Simulation summary

formula  space group  case  functional  remark  result  lab value
Cs$_{3}$C$_{2}$Br  No. 8  -  DFT (r2SCAN)  -  theoretical band gap 2.78 eV  -
Cs$_{2}$InBi  No. 110  -  r²SCAN+rVV10  -  shear modulus 7 GPa; Young's modulus 17 GPa  -
NbP2Se7  Cccm  no spin  r²SCAN+rVV10  -  density 4.75 g/cm³; cohesive energy 3.61 eV/atom  -
Li$_{2}$MgHfO$_{4}$  No. 119  -  DFT (r2SCAN)  -  formation energy -2.98 eV per atom  -
LiTlGe7  P-43m  (100) surface  DFT (r2SCAN)  -  surface energy 0.62 J/m²  -
VCoB4  P2/m  -  DFT (r2SCAN)  -  formation energy -0.41 eV per atom  -
YW4B  P21/m  -  DFT (r2SCAN)  the magnetic order is undecided  largest atomic moment 0.16 μB; magnetisation 0.02 T; size of the spin polarisation at Fermi level 14 %; lead of parallel spins over the best other order 0.0 meV per magnetic atom  -
Y$_{2}$CoSnO$_{6}$  No. 73  -  r²SCAN+U+rVV10  -  net magnetic moment 0.00 μB per atom  -
Sr$_{4}$ZnO$_{5}$  No. 2  -  DFT (r2SCAN)  -  volume 16.0 Å³ per atom  -
FePtSi$_{2}$  No. 11  -  DFT (r2SCAN)  -  largest atomic moment 1.47 μB; magnetisation 0.00 T; size of the spin polarisation at Fermi level 0.00 %; lead of parallel spins over the best other order -69.5 meV per magnetic atom  -
Na$_{2}$TeO$_{3}$  No. 14  -  G0W0 with the Bethe-Salpeter equation (from r²SCAN)  -  theoretical optical gap by G0W0 and the Bethe-Salpeter equation 4.94 eV; energy of the lowest direct exciton by G0W0 and the Bethe-Salpeter equation 5.01 eV; theoretical binding energy of the exciton that the optical gap counts 0.78 eV  -
Mg3GeO5  P21/m  -  DFT (r2SCAN)  -  volume 10.3 Å³ per atom  -
Ca$_{3}$Ag$_{4}$Au$_{3}$  No. 62  -  DFT (r2SCAN)  -  formation energy -0.51 eV per atom  -
C11b NbSi$_{2}$  No. 139  -  DFT (r2SCAN)  -  density 5.63 g/cm³; energy above competing phases 116 meV/atom; cohesive energy 5.68 eV/atom; states at Fermi level 0.28 per eV per atom  NbSi2 (P6222): density 5.69 g/cm³
Gd$_{3}$Y$_{13}$O$_{24}$  No. 1  -  DFT (r2SCAN)  -  gain of a spin spiral over the lowest collinear order 0.0 meV per magnetic atom; angle from collinear of the spiral's nearest spins that turn 0.00 °; twist of the spin spiral 0 ° per nm  -
SrC$_{2}$-II  -  -  DFT (r2SCAN)  -  net magnetic moment 0.00 μB per atom  -
Sc$_{3}$RhO$_{6}$  No. 148  -  r²SCAN+rVV10  -  net magnetic moment 0.00 μB per atom  -
LiB2C5N  Amm2  -  DFT (r2SCAN)  -  shear modulus 100 GPa; Young's modulus 240 GPa  -
RbSrI$_{3}$  No. 63  -  DFT (r2SCAN)  -  shear modulus 6 GPa; Young's modulus 16 GPa  -
tau-Co$_{20}$Al$_{3}$B$_{6}$  -  -  DFT-PBEsol  -  bulk modulus 258 GPa  -
MnRuSi$_{2}$  No. 4  double counting: fixed, bands: pbesol, kelvin: 600  PBEsol+DMFT at 600 K with a fixed double counting  -  magnetic ions' share of the states at the poorer edge of the gap by DMFT, taken as 0 if there is no gap or a wide band sets it 0.00 %  -
Ru$_{2}$MnAl  No. 225  -  DFT (r2SCAN)  -  volume 13.1 Å³ per atom  -
cubic Cs2AgInCl6(311) slab  -  -  DFT (r2SCAN)  -  surface energy 0.27 J/m²  -
NaFeMoO$_{5}$  No. 15  -  DFT (r2SCAN)  -  density 4.03 g/cm³; energy above competing phases 76 meV/atom; cohesive energy 5.16 eV/atom  -